DFT results

[r²SCAN] CuAu₂Zn₈ (C2/m, no. 12): N(EF) = 0.25 per eV per atom